Ba3Ag4Al2 (C2/m) by r²SCAN -> reflectance at 450 nm 48 %, reflectance at 550 nm 53 %, reflectance at 633 nm 57 %, reflectance at 650 nm 58 %
Y2Zn3Ge (Pmm2) by r²SCAN -> reflectance at 450 nm 32 %, reflectance at 550 nm 41 %, reflectance at 633 nm 50 %, reflectance at 650 nm 50 %